Calculations on Zr4N4AtI3 (space group Pmm2, no. 25) with r2SCAN+D3(BJ) yield an E − E(Fmm2 ordering) of 0.165 meV atom⁻¹.
With vdW-DF-C09, we obtain for Sn2In4Ag2Au3Cu (space group Pmm2, no. 25) (remark: doubtful: it includes the strain energy of another functional's geometry) an E − E(Fmm2 ordering) of 2.534 meV atom⁻¹.
With hybrid DFT (HSE06), we obtain for Li2HgSnS2Te2 (space group P1) (remark: doubtful: it includes the strain energy of another functional's geometry) an E − E(Fmm2 ordering) of 41.40 meV atom⁻¹.
With DFT (r2SCAN), we obtain for Ag2CdSnS2Se2 (space group Aem2) an E − E(Fmm2 ordering) of 85.89 meV atom⁻¹.
Calculations on InHg2AgSe2S2 (space group P1, no. 1) with DFT (r2SCAN) yield an E − E(Fmm2 ordering) of -0.552 meV atom⁻¹.
Calculations on Ag2HgSnS2Se2 (space group C2) with DFT (PBEsol) yield an E − E(Fmm2 ordering) of -0.073 meV atom⁻¹.
With SG4, we obtain for HgCu2GeSe2Te2 (space group C2, no. 5) (remark: doubtful: it includes the strain energy of another functional's geometry) an E − E(Fmm2 ordering) of -0.364 meV atom⁻¹.
With hybrid DFT (HSE06), we obtain for Ni3CoPd2Ir2Si4 (space group Pmm2, no. 25) (remark: doubtful: it includes the strain energy of another functional's geometry) an E − E(Fmm2 ordering) of 5.538 meV atom⁻¹.
Calculations on ordered ZrNBr0.25Cl0.25I0.5 (space group Aem2, no. 39) with SOGGA (remark: doubtful: it includes the strain energy of another functional's geometry) yield an E − E(Fmm2 ordering) of -8.653 meV atom⁻¹.
With hybrid DFT (HSE06), we obtain for ordered In0.75Al0.25P0.5Sb0.5 (space group Pm, no. 6) (remark: doubtful: it includes the strain energy of another functional's geometry) an E − E(Fmm2 ordering) of 11.76 meV atom⁻¹.
Calculations on ordered Cd0.5Zn0.5Se0.25Te0.75 (space group Fmm2, no. 42) (ordered C2 structure) with PET-OMat-S+D3(BJ) (machine-learned potential) yield an E − E(Fmm2 ordering) of 0.175 meV atom⁻¹.
With OFR2, we obtain for Ti3NbSi2 (space group Cmme) (remark: doubtful: it includes the strain energy of another functional's geometry) an E − E(Fmm2 ordering) of 8.053 meV atom⁻¹.
With DFT (r2SCAN), we obtain for CdLi2GeSe2Te2 (space group C2, no. 5) an E − E(Fmm2 ordering) of -5.520 meV atom⁻¹.
Calculations on HgAg2GeO4 (space group Ama2, no. 40) with DFT (r2SCAN) yield an E − E(Fmm2 ordering) of 13.30 meV atom⁻¹.